Simulation summary

TaNbMo2As8 (Pm); r2SCAN meta-GGA; crystallographic density D_x: 8.393 g cm⁻³; avg. NN distance r_NN: 2.579 Å; unit-cell parameter a: 7.773 Å; b-axis length: 3.377 Å; unit-cell edge length c: 8.653 Å; lattice angle β of the conventional cell: 111.9 degrees
Ta3Mn (P4/mmm), (110) surface, 6.6 Å film; HSE06 hybrid DFT; average DOS within approximately ±0.2 eV of the Fermi level: 0.992 states/eV per atom
LaScCu4 (P6/mmm), (10-10) surface plane, film thickness 3.7 Å; r2SCAN meta-GGA; avg. NN distance r_NN: 2.627 Å; height difference between the highest and lowest nuclei in the film: 2.432 Å; shortest interatomic distance d_min: 2.432 Å
Sn5C3Ge2 (P3m1), neutral Ge vacancy (V_Ge) (site 1 of 2), 30-atom supercell; optB88-vdW; average DOS within approximately ±0.4 eV of the Fermi level: 0.160 states/eV per atom